With r²SCAN+rVV10, we obtain for amorphous Zn50Ge25W20Si5 oxide (remark: a learned potential made the glass) a dens. of 5.231 g/cc, a modulus of elasticity in tension of 58.5 GPa, an average cation coordination number of 4.47, a mean nearest-neighbour bond distance of 1.891 Å and an energy of formation of -1.90 eV atom⁻¹. With r²SCAN with HSE06's shift, we obtain for La0.91Hf0.09O1.54 glass (remark: a learned potential made the glass) a calculated Tauc optical gap of 4.97 eV and a refractive index (633 nm) of 2.091. With r²SCAN+rVV10, we obtain for amorphous Si67H20N7C6 at 2.205 g/cm³ (remark: a learned potential made the glass) a modulus of elasticity in tension of 99.2 GPa, an average atomic coordination of 3.89, a mean nearest-neighbour bond distance of 2.233 Å, an energy of formation of 0.0723 eV atom⁻¹ and a calculated pressure of 0.82 GPa. Calculations on Se0.67Sb0.33 glass with r²SCAN with HSE06's shift (remark: a learned potential made the glass; this method failed a lab check: Tauc gap, between like materials) yield a calculated Tauc optical gap of 1.28 eV. Calculations on Si0.69Y0.17La0.14O1.85 glass with r²SCAN with HSE06's shift (remark: a learned potential made the glass) yield a refractive index (633 nm) of 1.659. With r2SCAN meta-GGA, we obtain for Si0.59B0.41O1.79 glass (remark: a learned potential made the glass) a static dielectric constant ε0 of 3.67. With r2SCAN meta-GGA, we obtain for Hf0.48Ti0.22La0.2Ba0.1O1.8 glass (remark: a learned potential made the glass) a static dielectric constant ε0 of 19.3. Calculations on Te0.76Si0.24 glass with r²SCAN with HSE06's shift (remark: a learned potential made the glass; this method failed a lab check: Tauc gap, between like materials) yield a calculated Tauc optical gap of 0.957 eV. With r2SCAN meta-GGA, we obtain for amorphous Hf oxynitride with 30% N (remark: a learned potential made the glass) a static dielectric constant ε0 of 21.4. With r2SCAN meta-GGA, we obtain for silicon boron oxynitride glass (Si0.62B0.38O1.316N0.329) (remark: a learned potential made the glass) a static dielectric constant ε0 of 4.31. Calculations on S0.5Te0.39Si0.11 glass with r²SCAN with HSE06's shift (remark: a learned potential made the glass; this method failed a lab check: Tauc gap, between like materials) yield a calculated Tauc optical gap of 0.924 eV. Calculations on amorphous B40N29C26H5 at 2.965 g/cm³ with r2SCAN meta-GGA (remark: a learned potential made the glass) yield a static dielectric constant ε0 of 9.67. Calculations on Sb0.6S0.31Si0.09 glass with r²SCAN with HSE06's shift (remark: a learned potential made the glass) yield a refractive index (1550 nm) of 4.415. With r²SCAN with HSE06's shift, we obtain for Si0.43La0.24Nb0.19Bi0.14O1.9 glass (remark: a learned potential made the glass) a calculated Tauc optical gap of 4.54 eV and a refractive index (633 nm) of 1.900. Calculations on As0.5Te0.39Sb0.11 glass with r²SCAN with HSE06's shift (remark: a learned potential made the glass) yield a refractive index (1550 nm) of 4.579. With r²SCAN+rVV10, we obtain for amorphous Ge16Te64S20 (remark: a learned potential made the glass) a dens. of 5.010 g/cc, a modulus of elasticity in tension of 21.1 GPa, an average atomic coordination of 2.42, a mean nearest-neighbour bond distance of 2.593 Å and an energy of formation of -0.0128 eV atom⁻¹. Calculations on Si0.61Y0.39O1.8 glass with r²SCAN+rVV10 (remark: a learned potential made the glass) yield a dens. of 3.539 g/cc, a modulus of elasticity in tension of 78.3 GPa, an average cation coordination number of 4.94, a mean nearest-neighbour bond distance of 1.968 Å and an energy of formation of -3.31 eV atom⁻¹. With r²SCAN with HSE06's shift, we obtain for Te0.64Si0.36 glass (remark: a learned potential made the glass; this method failed a lab check: Tauc gap, between like materials) a calculated Tauc optical gap of 1.29 eV. With r²SCAN+rVV10, we obtain for amorphous Si63La37 oxynitride with 30% N (remark: a learned potential made the glass) a dens. of 4.329 g/cc, a modulus of elasticity in tension of 91.0 GPa, an average cation coordination number of 5.07, a mean nearest-neighbour bond distance of 2.109 Å and an energy of formation of -2.69 eV atom⁻¹. With r2SCAN meta-GGA, we obtain for Si0.71Al0.23B0.06O1.86 glass (remark: a learned potential made the glass) a static dielectric constant ε0 of 4.44. Calculations on amorphous Ge23As21S30Se26 with r²SCAN with HSE06's shift (remark: a learned potential made the glass; this method failed a lab check: Tauc gap, between like materials) yield a calculated Tauc optical gap of 1.76 eV. With r²SCAN+rVV10, we obtain for amorphous Ge34Sb19Te47 (remark: a learned potential made the glass) a dens. of 5.649 g/cc, a modulus of elasticity in tension of 27.7 GPa, an average atomic coordination of 2.97, a mean nearest-neighbour bond distance of 2.751 Å and an energy of formation of 0.0635 eV atom⁻¹. Calculations on Y0.36Si0.35Al0.29O1.68 glass with HSE06 hybrid DFT (remark: a learned potential made the glass) yield a calculated bandgap energy with band tails included of 5.68 eV. With r²SCAN+rVV10, we obtain for amorphous Si51Y25La18Zr6 oxynitride with 20% N (remark: a learned potential made the glass) a dens. of 4.301 g/cc, a modulus of elasticity in tension of 97.4 GPa, an average cation coordination number of 5.26, a mean nearest-neighbour bond distance of 2.109 Å and an energy of formation of -2.99 eV atom⁻¹. With r²SCAN+rVV10, we obtain for Zn0.6Ge0.23Hf0.17O1.4 glass (remark: a learned potential made the glass) a dens. of 6.165 g/cc, a modulus of elasticity in tension of 103 GPa, an average cation coordination number of 4.65, a mean nearest-neighbour bond distance of 1.968 Å and an energy of formation of -2.08 eV atom⁻¹. With r²SCAN with HSE06's shift, we obtain for amorphous C40N25B22Si13 at 3.021 g/cm³ (remark: a learned potential made the glass; this method failed a lab check: refractive index) a refractive index (633 nm) of 2.936. Calculations on amorphous Ge24Te45.6Se30.4 with a learned potential yield a dens. of 4.824 g/cc, an atomic density (N) of 29.16 atoms/nm³ and an average coordination number Z of 2.544. With r2SCAN meta-GGA, we obtain for Si0.51B0.27Ca0.22O1.65 glass (remark: a learned potential made the glass) a static dielectric constant ε0 of 5.83. With r2SCAN meta-GGA, we obtain for silicon magnesium oxynitride glass (Si0.9Mg0.1O1.051N0.566) (remark: a learned potential made the glass) a static dielectric constant ε0 of 5.73. Calculations on silicon magnesium aluminum boron oxynitride glass (Si0.46Mg0.25Al0.23B0.06O0.977N0.419) with r2SCAN meta-GGA (remark: a learned potential made the glass) yield a static dielectric constant ε0 of 7.52. With r²SCAN+rVV10, we obtain for C-B glass (40 at.% B, balance C, ρ = 2.597 g/cm³) (remark: a learned potential made the glass) a modulus of elasticity in tension of 364 GPa, an average atomic coordination of 3.84, a mean nearest-neighbour bond distance of 1.587 Å, an energy of formation of 0.435 eV atom⁻¹ and a calculated pressure of 5.2 GPa. Calculations on silicon lanthanum zirconium oxynitride glass (Si0.52La0.4Zr0.08O1.494N0.204) with r²SCAN+rVV10 (remark: a learned potential made the glass) yield a dens. of 4.601 g/cc, a modulus of elasticity in tension of 90.2 GPa, an average cation coordination number of 5.55, a mean nearest-neighbour bond distance of 2.171 Å and an energy of formation of -3.14 eV atom⁻¹.